ordered Zn0.5Cd0.5S0.5Se0.5 (Cm), +0.5% biaxial strain in the (001) plane; BLYP+D3(BJ); total energy per atom referenced to zero strain: 0.271 meV/atom; avg. in-plane stress (+ = tension): 0.330 GPa